Computed values

Within PBEsol, AgIrCu (P4/nmm) is found to have an energy of formation of 0.26 eV/atom.